K3BeF5 in I4/mcm
functional: HSE06
calculated min. direct gap: 8.64 eV

K₆Ni₂O₇ in P1̄, No. 2
functional: r2SCAN
ρ_calc: 2.94 g/cm^3
decomposition energy (negative if stable): 32 meV/atom
cohesive energy of the solid: 3.57 eV atom⁻¹

alpha-FeNaO₂
functional: r2SCAN
ρ_calc: 4.37 g/cm^3
decomposition energy (negative if stable): 53 meV/atom
cohesive energy of the solid: 4.60 eV atom⁻¹
observed: FeNaO2 (phase not stated): density = 4.05 g/cm³

CoO₂Tl in I4̄2d, No. 122
functional: r2SCAN+rVV10
net magnetic moment μ: 0.00 μB/atom

Ga₂SnTe₃ in R3m, No. 160
functional: r2SCAN
net magnetic moment μ: 0.00 μB/atom

AuORb in I4/mmm, No. 139
functional: r2SCAN+rVV10
ρ_calc: 7.08 g/cm^3
decomposition energy (negative if stable): -48 meV/atom
cohesive energy of the solid: 3.43 eV atom⁻¹

AsAuSi in Cc, No. 9
functional: r2SCAN+rVV10
G: 46 GPa
Young's modulus of elasticity: 119 GPa

Be6Ti5N9 in R-3m
functional: r2SCAN
cohesive energy of the solid: 5.99 eV atom⁻¹
N(EF): 0.238 per eV per atom